Task: estimate the r2SCAN+rVV10 result for rock salt MnSe.
Answer: density 5.66 g/cm³ and cohesive energy 3.98 eV/atom
Experimentally, it has a density of 5.456 g/cm³ (α, NaCl type, X-ray lattice constant) and a cohesive energy of 697.5 kJ/mol (α, 298 K, mass spectrometry).

Task: estimate the r²SCAN result for ScTiPt2 (space group C2).
Answer: density 11.66 g/cm³, energy above competing phases 8 meV/atom, cohesive energy 6.18 eV/atom and states at Fermi level 0.43 per eV per atom

Q: What does r²SCAN give for CrMn (space group Pm-3m)?
A: The density is 6.30 g/cm³, the cohesive energy is 3.34 eV/atom and the states at Fermi level is 0.665 per eV per atom.

Q: What does r²SCAN give for MgO (space group Pa-3, no. 205)?
A: The density is 3.01 g/cm³ and the cohesive energy is 4.90 eV/atom.
Measurements on MgO (Fm-3m) find a density of 3.58 g/cm³ (Irtran 5) and a cohesive energy of 1000 kJ/mol, or 5.182 eV per atom.